Crystal; System; Functional; Remark; Shortest interfacial Ta–Al bond, adsorbate Ta to surface Al [Å]
atomic Ta on Al-terminated Al₃Ta(110) with 17.2 Al per nm² preadsorbed; slab area 1.4 × 10⁻¹⁴ cm² per cell; rev-vdW-DF2; "the surface itself rearranges; an adsorbed state may be short-lived"; 2.60